When Nb2CN in P-6m2 is calculated with HSE06, the D(E) averaged from about 0.4 eV below to about 0.4 eV above EF is 0.393 states/eV per atom. We ran r2SCAN+D3(BJ)-ATM on Ag5Ge2O6 in No. 162 and found that its D(E) averaged from about 0.4 eV below to about 0.4 eV above EF is 0.133 states/eV per atom.